Simulation summary

Formula & Symmetry & measured & Method & Energy of formation [eV per atom] \\
\hline
Lu-Y-Au compound LuYAu$_2$ & Fm$\bar{3}$m & - & DFT-PBEsol & -0.87 \\
rubidium iridium lead hydride RbIrPbH$_6$ & R3m & - & DFT-r2SCAN & -0.21 \\
CaSnS2 & P4/nmm & - & vdW-DF3-opt2 & -1.39 \\
LuTi2O5Cl & Cm & - & DFT-r2SCAN & -3.33 \\
BN & P63/mmc & formation enthalpy = -254.4 kJ/mol (hexagonal, 298 K) & DFT-HSE06 & -1.33 \\
silver iodide AgI & P6$_3$/mmc & AgI (phase not stated): formation enthalpy = -61.84 kJ/mol (298 K) & r2SCAN+D4 & -0.23 \\
thallium molybdenum sulfide TlMo$_2$S$_4$ & P$\bar{3}$m1 & - & DFT-r2SCAN & -0.80 \\
titanium ruthenium phosphide TiRuP$_2$ & P$\bar{6}$m2 & - & DFT-r2SCAN & -0.72 \\